Computed values

Formula & Case & Theory & Remark & Result \\
\hline
Si(111), with one H on each top Si atom & etch step (*Si)GeH2(OH) + H2O(g) → *SiH + GeH2(OH)2(g) (H2O breaking the last Ge-Si back bond), 1.15 nm² cell & transition-state theory on rev-vdW-DF2//r²SCAN+rVV10 & r2SCAN+rVV10 missed its lab check on barriers; the reference surface relaxed to a lower form & log10 of the rate of passage through the TS in s⁻¹ per free site from the gas-phase reactant at 1 Torr and 25 °C -21.0; log10 of the rate of passage through the TS in s⁻¹ per free site from the gas-phase reactant at 1 Torr and 250 °C -11.0; log10 of the rate of passage through the TS in s⁻¹ per free site from the gas-phase reactant at 1 Torr and 600 °C -5.6; log10 of the forward rate constant (s⁻¹) at 25 °C, starting from the adsorbed reactant -16.6; log10 of the forward rate constant (s⁻¹) at 250 °C, starting from the adsorbed reactant -4.6; log10 of the forward rate constant (s⁻¹) at 600 °C, starting from the adsorbed reactant 1.7 \\
otherwise H-covered 4H-SiC(000-1) with bilayer steps & reaction H2O(g) → OH* + H* (dissociative adsorption; OH goes to the Si atom and H to the C atom) at an atom of a step's edge and a top atom bonded to it (bare Si and bare C), 2.62 nm² cell & transition-state theory on ωB97M-V//r²SCAN+rVV10 & r2SCAN+rVV10 missed its lab check on barriers & log rate (base 10, s⁻¹ per free site) with the gas at 1 Torr as the initial state, at 1350 °C 4.7; log rate (base 10, s⁻¹ per free site) with the gas at 1 Torr as the initial state, at 1600 °C 4.5; base-10 logarithm of the rate constant (s⁻¹) at 1100 °C, with the adsorbed state as the initial state 12.4; base-10 logarithm of the rate constant (s⁻¹) at 1350 °C, with the adsorbed state as the initial state 12.5; base-10 logarithm of the rate constant (s⁻¹) at 1600 °C, with the adsorbed state as the initial state 12.5 \\
clean (0001)-oriented α-Al₂O₃ slab & ligand transfer O* + CF4 → O-CF3* + F*, which hands F to a top Al atom (originally bonded to 3 O), cell area 1.37 nm² & transition-state theory on rev-vdW-DF2//r²SCAN+rVV10 & not checked against measurements & lg(r/s⁻¹) per free surface site at 150 °C, starting from the gas at a pressure of 1 Torr -14.2; lg(r/s⁻¹) per free surface site at 250 °C, starting from the gas at a pressure of 1 Torr -11.0; lg(r/s⁻¹) per free surface site at 350 °C, starting from the gas at a pressure of 1 Torr -8.9; base-10 logarithm of the forward rate constant in s⁻¹ at 150 °C, with the adsorbed state as the initial state -6.7; base-10 logarithm of the forward rate constant in s⁻¹ at 250 °C, with the adsorbed state as the initial state -3.1; base-10 logarithm of the forward rate constant in s⁻¹ at 350 °C, with the adsorbed state as the initial state -0.6 \\
amorphous SiO₂ with a surface OH concentration of 4.1 × 10¹⁴ cm⁻² & etch step (*O)3SiF + H2S(g) → (*O)2SiF(SH) + *OH (H2S breaking the Si-O back bond), reacting Si: initial d(Si-F) = 1.58 Å, d(Si-O) = 1.60, 1.61, 1.63 Å, 1.63 Å bond broken, 1.45 nm² supercell & transition-state theory on HSE06-D3(BJ)//r²SCAN+rVV10 with a CCSD(T) cluster correction & r2SCAN+rVV10 missed its lab check on barriers; one patch of a glass that a learned potential made; one site of one small amorphous model; the reference surface relaxed to a lower form; the surface is metastable, as it has a lower form & log10 of the rate of passage through the TS in s⁻¹ per free site from the gas-phase reactant at 1 Torr and 25 °C -28.7; log10 of the rate of passage through the TS in s⁻¹ per free site from the gas-phase reactant at 1 Torr and 250 °C -15.6; log10 of the rate of passage through the TS in s⁻¹ per free site from the gas-phase reactant at 1 Torr and 600 °C -8.4; log10 of the forward rate constant (s⁻¹) at 25 °C, starting from the adsorbed reactant -25.3; log10 of the forward rate constant (s⁻¹) at 250 °C, starting from the adsorbed reactant -9.5; log10 of the forward rate constant (s⁻¹) at 600 °C, starting from the adsorbed reactant -1.1 \\
amorphous AlF3 & ligand transfer F* + SiCl2(CH3)2 → Cl* + SiFCl(CH3)2, which hands Cl to a top Al atom (originally bonded to 5 F), 1.39 nm² cell & transition-state theory on r²SCAN+rVV10 & this method missed its lab check on barriers; a higher saddle may lie on the way; one site of one small amorphous model; the barrier may be largely the molecule's release from another site & lg(r/s⁻¹) per free surface site at 250 °C, starting from the gas at a pressure of 1 Torr -3.0; lg(r/s⁻¹) per free surface site at 350 °C, starting from the gas at a pressure of 1 Torr -2.5; base-10 logarithm of the forward rate constant in s⁻¹ at 150 °C, with the adsorbed state as the initial state -4.2; base-10 logarithm of the forward rate constant in s⁻¹ at 250 °C, with the adsorbed state as the initial state -1.1; base-10 logarithm of the forward rate constant in s⁻¹ at 350 °C, with the adsorbed state as the initial state 1.0 \\
Ge(001) surface with a 2×1 surface unit cell and Cl termination & reaction SiH4(g) + Cl* → H* + SiH3Cl(g) (exchange with a surface group; the two bonds swap partners) at a surface Sn atom next to Ge, surface supercell of 2.56 nm² & transition-state theory on ωB97M-V//r²SCAN+rVV10 & not checked against measurements & log rate (base 10, s⁻¹ per free site) with the gas at 1 Torr as the initial state, at 300 °C -8.6; log rate (base 10, s⁻¹ per free site) with the gas at 1 Torr as the initial state, at 400 °C -6.9; log rate (base 10, s⁻¹ per free site) with the gas at 1 Torr as the initial state, at 500 °C -5.6; base-10 logarithm of the rate constant (s⁻¹) at 300 °C, with the adsorbed state as the initial state -0.8; base-10 logarithm of the rate constant (s⁻¹) at 400 °C, with the adsorbed state as the initial state 1.1 \\
H-covered Ge(110) & reaction Si3H8(g) + H* → Si2H5* + SiH4(g) (exchange with a surface group; the molecule's Si atom gives one of its own H atoms to the leaving group, and takes the surface's) at a surface Ge atom, 1.36 nm² cell & transition-state theory on ωB97M-V//r²SCAN+rVV10 & not checked against measurements & log rate (base 10, s⁻¹ per free site) with the gas at 1 Torr as the initial state, at 300 °C -10.5; log rate (base 10, s⁻¹ per free site) with the gas at 1 Torr as the initial state, at 400 °C -8.7; log rate (base 10, s⁻¹ per free site) with the gas at 1 Torr as the initial state, at 500 °C -7.4; base-10 logarithm of the rate constant (s⁻¹) at 300 °C, with the adsorbed state as the initial state -2.6; base-10 logarithm of the rate constant (s⁻¹) at 400 °C, with the adsorbed state as the initial state -0.4; base-10 logarithm of the rate constant (s⁻¹) at 500 °C, with the adsorbed state as the initial state 1.2 \\
otherwise clean GaN(10-10) & reaction In(CH3)3(g) + NH2* → NH(In(CH3)2)* + CH4(g) (exchange with a surface group; the two bonds swap partners) at a surface Ga atom, a neighbouring N bears H, 1.32 nm² cell & transition-state theory on rev-vdW-DF2//r²SCAN+rVV10 & not checked against measurements; a lower path may exist; other bonds change too & log rate (base 10, s⁻¹ per free site) with the gas at 1 Torr as the initial state, at 700 °C -2.3; log rate (base 10, s⁻¹ per free site) with the gas at 1 Torr as the initial state, at 900 °C -2.0; log rate (base 10, s⁻¹ per free site) with the gas at 1 Torr as the initial state, at 1100 °C -1.8 \\
hydroxylated monoclinic HfO₂(001), with 7.6 bridging OH per nm² & etch step *Hf + *OH + HF(g) → *Hf-F + H2O(g) (HF turning OH into H2O), cell area 1.06 nm² & transition-state theory on rev-vdW-DF2//r²SCAN+rVV10 & not checked against measurements; the barrier may be largely the molecule's release from another site; the products lie above the transition state & lg(r/s⁻¹) per free surface site at 600 °C, starting from the gas at a pressure of 1 Torr 4.2; base-10 logarithm of the forward rate constant in s⁻¹ at 25 °C, with the adsorbed state as the initial state 8.1; base-10 logarithm of the forward rate constant in s⁻¹ at 250 °C, with the adsorbed state as the initial state 10.1; base-10 logarithm of the forward rate constant in s⁻¹ at 600 °C, with the adsorbed state as the initial state 11.1 \\
a-InGaZnO₄ surface, OH coverage 6.9 nm⁻² & reaction O-AlMe2* + H2O → O-AlMe(OH)* + CH4 (co-reactant's ligand exchange; following O-H* + AlMe3 → O-AlMe2* + CH4; the grafted Al is bonded to one O and one OH of the surface), surface supercell of 1.16 nm² & transition-state theory on ωB97M-V//r²SCAN+rVV10 & r2SCAN+rVV10 missed its lab check on barriers; one patch of a glass that a learned potential made; other bonds change too; the barrier may be largely the molecule's release from another site & log rate (base 10, s⁻¹ per free site) with the gas at 1 Torr as the initial state, at 100 °C -0.9; log rate (base 10, s⁻¹ per free site) with the gas at 1 Torr as the initial state, at 200 °C -0.5; log rate (base 10, s⁻¹ per free site) with the gas at 1 Torr as the initial state, at 300 °C -0.2; log rate (base 10, s⁻¹ per free site) with the gas at 1 Torr as the initial state, at 400 °C 0.0; base-10 logarithm of the rate constant (s⁻¹) at 100 °C, with the adsorbed state as the initial state 0.5; base-10 logarithm of the rate constant (s⁻¹) at 200 °C, with the adsorbed state as the initial state 3.0 \\
β-Si₃N₄(0001) with a mixed termination of 6.0 NH₂ nm⁻² and 6.0 NH nm⁻² & etch step (*N)2(*NH)Si(OH) + HF(g) → (*N)2SiF(OH)···*NH2 (HF adding across the Si-N back bond (to *NH)), in-plane cell area of 1.50 nm² & transition-state theory on HSE06-D3(BJ)//r²SCAN+rVV10 & r2SCAN+rVV10 missed its lab check on barriers; a higher saddle may lie on the way & log10 of the rate of passage through the TS in s⁻¹ per free site from the gas-phase reactant at 1 Torr and 250 °C -5.5; log10 of the rate of passage through the TS in s⁻¹ per free site from the gas-phase reactant at 1 Torr and 600 °C -2.3; log10 of the forward rate constant (s⁻¹) at 25 °C, starting from the adsorbed reactant -12.5; log10 of the forward rate constant (s⁻¹) at 250 °C, starting from the adsorbed reactant -1.9; log10 of the forward rate constant (s⁻¹) at 600 °C, starting from the adsorbed reactant 3.7 \\
Si₀.₅Ge₀.₅(100)-2×1 with one Cl saturating the dangling bond of each dimer atom & etch step (*Ge)2(*SiCl)GeCl + HCl(g) → (*Ge)(*SiCl)GeCl2 + *GeH (HCl breaking the Ge-Ge back bond), reacting Ge initially bonded to Cl (2.16 Å), Ge (2.44 Å), Ge (2.45 Å) and Si (2.47 Å), breaking the 2.45 Å bond, cell area 1.22 nm² & transition-state theory on HSE06-D3(BJ)//r²SCAN+rVV10 with a ωB97M-V cluster correction & r2SCAN+rVV10 missed its lab check on barriers; a lower path may exist; one random arrangement of the alloy & log10 of the rate of passage through the TS in s⁻¹ per free site from the gas-phase reactant at 1 Torr and 25 °C -29.1; log10 of the rate of passage through the TS in s⁻¹ per free site from the gas-phase reactant at 1 Torr and 250 °C -15.4; log10 of the rate of passage through the TS in s⁻¹ per free site from the gas-phase reactant at 1 Torr and 600 °C -8.0; log10 of the forward rate constant (s⁻¹) at 25 °C, starting from the adsorbed reactant -22.7 \\
clean mixed-dimer InP(001)-(2×4) surface & reaction H2O(g) → OH* + H* (dissociative adsorption; OH goes to the In atom and H to the P atom) at the two atoms of one dimer (bare In and bare P), surface supercell of 2.77 nm² & transition-state theory on rev-vdW-DF2//r²SCAN+rVV10 & r2SCAN+rVV10 missed its lab check on barriers & log rate (base 10, s⁻¹ per free site) with the gas at 1 Torr as the initial state, at 400 °C 0.4; log rate (base 10, s⁻¹ per free site) with the gas at 1 Torr as the initial state, at 550 °C 0.8; log rate (base 10, s⁻¹ per free site) with the gas at 1 Torr as the initial state, at 700 °C 1.2; base-10 logarithm of the rate constant (s⁻¹) at 400 °C, with the adsorbed state as the initial state 6.8; base-10 logarithm of the rate constant (s⁻¹) at 550 °C, with the adsorbed state as the initial state 7.8; base-10 logarithm of the rate constant (s⁻¹) at 700 °C, with the adsorbed state as the initial state 8.5 \\
YF₃(010) facet & ligand transfer F* + SiHCl(CH3)2 → Cl* + SiHF(CH3)2, which hands Cl to a top Y atom (originally bonded to 8 F), cell area 1.66 nm² & transition-state theory on rev-vdW-DF2//r²SCAN+rVV10 & r2SCAN+rVV10 missed its lab check on barriers & lg(r/s⁻¹) per free surface site at 150 °C, starting from the gas at a pressure of 1 Torr -4.0; lg(r/s⁻¹) per free surface site at 250 °C, starting from the gas at a pressure of 1 Torr -3.2; lg(r/s⁻¹) per free surface site at 350 °C, starting from the gas at a pressure of 1 Torr -2.6; base-10 logarithm of the forward rate constant in s⁻¹ at 150 °C, with the adsorbed state as the initial state 3.0; base-10 logarithm of the forward rate constant in s⁻¹ at 250 °C, with the adsorbed state as the initial state 4.7; base-10 logarithm of the forward rate constant in s⁻¹ at 350 °C, with the adsorbed state as the initial state 5.9 \\
hydrogen-covered Si₀.₇₅Ge₀.₂₅ (001) surface with 2×1 periodicity, apart from the reaction site, with in-plane lattice constrained to silicon (ε = −1.0%) & reaction Si2H6(g) → SiH3* + SiH3* (dissociative adsorption) at the two atoms of one dimer (bare Ge and bare Ge), surface supercell of 2.36 nm² & transition-state theory on r²SCAN+rVV10 & this method missed its lab check on barriers; one random arrangement of the alloy & log rate (base 10, s⁻¹ per free site) with the gas at 1 Torr as the initial state, at 400 °C 1.4; log rate (base 10, s⁻¹ per free site) with the gas at 1 Torr as the initial state, at 600 °C 1.5; log rate (base 10, s⁻¹ per free site) with the gas at 1 Torr as the initial state, at 800 °C 1.6; log rate (base 10, s⁻¹ per free site) with the gas at 1 Torr as the initial state, at 1000 °C 1.7; base-10 logarithm of the rate constant (s⁻¹) at 400 °C, with the adsorbed state as the initial state 8.9; base-10 logarithm of the rate constant (s⁻¹) at 600 °C, with the adsorbed state as the initial state 9.5 \\
bare Si(001)-2×1 surface with one Sb atom buried just below the reaction site & reaction GeH4(g) → GeH3* + H* (dissociative adsorption) at the two atoms of one dimer (bare Si and bare Si), surface supercell of 2.36 nm² & transition-state theory on rev-vdW-DF2//r²SCAN+rVV10 & r2SCAN+rVV10 missed its lab check on barriers; a barrierless path may exist & log rate (base 10, s⁻¹ per free site) with the gas at 1 Torr as the initial state, at 400 °C 1.7; log rate (base 10, s⁻¹ per free site) with the gas at 1 Torr as the initial state, at 600 °C 2.0; log rate (base 10, s⁻¹ per free site) with the gas at 1 Torr as the initial state, at 800 °C 2.3; log rate (base 10, s⁻¹ per free site) with the gas at 1 Torr as the initial state, at 1000 °C 2.4; base-10 logarithm of the rate constant (s⁻¹) at 400 °C, with the adsorbed state as the initial state 9.2; base-10 logarithm of the rate constant (s⁻¹) at 600 °C, with the adsorbed state as the initial state 9.9 \\
bare Al(111) & etch step NF3(g) → F (on 1 Al) + NF2 (on 2 Al) (NF3 breaking its N-F bond), 1.10 nm² cell & transition-state theory on rev-vdW-DF2//r²SCAN+rVV10 & not checked against measurements & lg(r/s⁻¹) per free surface site at 25 °C, starting from the gas at a pressure of 1 Torr 4.3; lg(r/s⁻¹) per free surface site at 250 °C, starting from the gas at a pressure of 1 Torr 4.0; lg(r/s⁻¹) per free surface site at 600 °C, starting from the gas at a pressure of 1 Torr 4.1 \\
hydroxylated β-Ga2O3(010), with 5.8 terminal OH and 5.8 bridging OH per nm² & reaction O-H* + MoO2Cl2 → O-MoO2Cl* + HCl (first ligand exchange), 1.37 nm² cell & transition-state theory on ωB97M-V//r²SCAN+rVV10 & r2SCAN+rVV10 missed its lab check on barriers; a higher saddle may lie on the way & log rate (base 10, s⁻¹ per free site) with the gas at 1 Torr as the initial state, at 400 °C 3.9; base-10 logarithm of the rate constant (s⁻¹) at 100 °C, with the adsorbed state as the initial state -2.7; base-10 logarithm of the rate constant (s⁻¹) at 200 °C, with the adsorbed state as the initial state 0.5; base-10 logarithm of the rate constant (s⁻¹) at 300 °C, with the adsorbed state as the initial state 2.7; base-10 logarithm of the rate constant (s⁻¹) at 400 °C, with the adsorbed state as the initial state 4.1 \\
clean Si(001)-(2×1) with one Ga atom in the nearest equivalent top-layer site not bonded to the reaction site & reaction AsH3(g) → AsH2* + H* (dissociative adsorption) at the two atoms of one dimer (bare Si and bare Si), surface supercell of 2.36 nm² & transition-state theory on RPBE//r²SCAN+rVV10 & r2SCAN+rVV10 missed its lab check on barriers & log rate (base 10, s⁻¹ per free site) with the gas at 1 Torr as the initial state, at 400 °C 0.7; log rate (base 10, s⁻¹ per free site) with the gas at 1 Torr as the initial state, at 600 °C 1.1; log rate (base 10, s⁻¹ per free site) with the gas at 1 Torr as the initial state, at 800 °C 1.5; log rate (base 10, s⁻¹ per free site) with the gas at 1 Torr as the initial state, at 1000 °C 1.7; base-10 logarithm of the rate constant (s⁻¹) at 400 °C, with the adsorbed state as the initial state 9.4; base-10 logarithm of the rate constant (s⁻¹) at 600 °C, with the adsorbed state as the initial state 10.1 \\